We ran DD-PBE0 on HSE06 geometries on Be on C's site next to O on C's site in C (Fd-3m) (charge -1, spin 1/2, about Cs symmetry, nucleus: C with 4 C at 1.48 to 1.55 Å, 1.48 Å from the atom with the most spin, mean of 2 alike) and found that its isotropic ¹³C hyperfine coupling a is -26.4 MHz, its axial ¹³C hyperfine coupling b (A∥ = a + 2b) is 1.10 MHz and its net spin on the atom (in its Voronoi cell) is -0.002 electrons.
When Pd_{Si} in 4H-carborundum (4H polytype, charge +1, spin 1/2, on the hexagonal site of Si, about C3v symmetry, nucleus: C with 3 Si at 1.86 Å and 1 Pd at 2.09 Å, with the most spin) is calculated with DFT-HSE06, the isotropic ¹³C hyperfine coupling a is 56.7 MHz, the axial ¹³C hyperfine coupling b (A∥ = a + 2b) is 33.6 MHz, the net spin on the atom (in its Voronoi cell) is 0.355 electrons, the net s spin on the atom (in its PAW sphere) is 0.014 electrons and the net p spin on the atom (in its PAW sphere) is 0.187 electrons.